DFT results

Crystal & Space group & Case & Method & Remark & Result \\
\hline
orthorhombic CaZnOS & Pnma & - & r²SCAN & - & avg. on-site spring constant k of Ca 112 N/m; avg. on-site spring constant k of Zn 147 N/m; avg. on-site spring constant k of O 177 N/m; avg. on-site spring constant k of S 112 N/m \\
orthorhombic La$_3$NS$_3$ & Pnma & - & r²SCAN & - & constant-volume specific heat capacity at 298 K 0.303 J g⁻¹ K⁻¹ \\
monoclinic Sr$_6$Co$_5$O$_{15}$ (strontium cobalt oxide) & C2 & at 600 K & r2SCAN+U & - & lattice heat conductivity 1.8 W/(m K); κ$_{lat}$ without phonon-isotope scattering 1.8 W/(m K); κ$_{lat}$ (grain size 100 nm) 1.7 W/(m K); lattice thermal diffusivity 0.58 mm²/s; volumetric heat capacity at constant volume 3.08 MJ/(m³ K); heat-capacity-weighted mean anharmonic linewidth relative to frequency (%) 6.2 \\
TlSe-type In$_{0.5}$Ga$_{0.5}$Te & I4/mcm & - & r2SCAN + spin-orbit coupling & The undoped crystal's own electrons and holes change the coefficient by 10 μV/K or more up to 10²⁰ per cm³ at 300 K, up to 10²⁰ at 600 K and up to 10²⁰ at 900 K, and the second set's often at heavier doping and lower temperature too. Those values, of which some even have their sign reversed, hang on the overlap, and on giving electrons and holes the same relaxation time. r2SCAN can close a real gap. HSE06 gives these bands a gap of 0.05 eV & undoped electrical conductivity over relaxation time along the a axis at room temperature 5.5 ×10¹⁸ per Ω m s; undoped electrical conductivity over relaxation time along the a axis at 600 K 11 ×10¹⁸ per Ω m s; undoped electrical conductivity over relaxation time along the a axis at 900 K 16 ×10¹⁸ per Ω m s; undoped electrical conductivity over relaxation time along the c axis at room temperature 2.5 ×10¹⁸ per Ω m s; undoped electrical conductivity over relaxation time along the c axis at 600 K 5.0 ×10¹⁸ per Ω m s; undoped electrical conductivity over relaxation time along the c axis at 900 K 8.5 ×10¹⁸ per Ω m s \\